First-principles data

compound, space group, system, functional, result
Pr2O2Te (praseodymium oxytelluride), No. 139, electrons in the conduction band, r²SCAN + spin-orbit coupling, Seebeck coefficient at 300 K (doping 1e+18 per cm³) -722 μV/K; Seebeck coefficient at 300 K (doping 1e+19 per cm³) -524 μV/K; Seebeck coefficient at 300 K (doping 1e+20 per cm³) -326 μV/K; Seebeck coefficient at 300 K (doping 1e+21 per cm³) -128 μV/K
β-cuprous tetrachloroaluminate, -, -, r²SCAN and r²SCAN+rVV10, refractive indices for light polarised (along a) 1.746; refractive indices for light polarised (along b) 1.711; refractive indices for light polarised (along c) 1.747
Cs2PbCl6 (caesium hexachloroplumbate(IV)), No. 225, electrons in the conduction band, HSE06 + spin-orbit coupling, Seebeck coefficient at 300 K (doping 1e+18 per cm³) -398 μV/K; Seebeck coefficient at 300 K (doping 1e+19 per cm³) -208 μV/K; Seebeck coefficient at 300 K (doping 1e+20 per cm³) -67 μV/K
Mg2SnO4 (magnesium orthostannate), No. 55, p-type carriers, r²SCAN + spin-orbit coupling, Seebeck coefficient at 900 K (doping 1e+18 per cm³) 836 μV/K; Seebeck coefficient at 900 K (doping 1e+19 per cm³) 638 μV/K; Seebeck coefficient at 900 K (doping 1e+20 per cm³) 440 μV/K; Seebeck coefficient at 900 K (doping 1e+21 per cm³) 248 μV/K
Ca2Se3O8, No. 2, electrons in the conduction band, r²SCAN + spin-orbit coupling, Seebeck coefficient at 600 K (doping 1e+18 per cm³) -712 μV/K; Seebeck coefficient at 600 K (doping 1e+19 per cm³) -513 μV/K; Seebeck coefficient at 600 K (doping 1e+20 per cm³) -315 μV/K; Seebeck coefficient at 600 K (doping 1e+21 per cm³) -114 μV/K
CdMgGe2P4, No. 82, electrons in the conduction band, HSE06 + spin-orbit coupling, highest power factor over relaxation time (300 K) 20 ×10¹⁰ W/(m K² s); highest power factor over relaxation time (600 K) 62 ×10¹⁰ W/(m K² s); highest power factor over relaxation time (900 K) 100 ×10¹⁰ W/(m K² s)
PdZn2F6, No. 162, -, r²SCAN, "rms displacement at 298 K (Zn, c) 0.105 Å; rms displacement at 298 K (Zn, perpendicular to c) 0.083 Å; rms displacement at 298 K (Pd, c) 0.076 Å; rms displacement at 298 K (Pd, perpendicular to c) 0.078 Å; rms displacement at 298 K (F, c) 0.114 Å; rms displacement at 298 K (F, perpendicular to c) 0.103 Å"
Fe5CuO8, No. 216, -, PBEsol+U, electronic permittivity 7.65; ionic permittivity 11.0; refractive index 2.77; birefringence 0.000; reflectance below the gap 0.220; electronic polarisability 24.7 Å³ per formula unit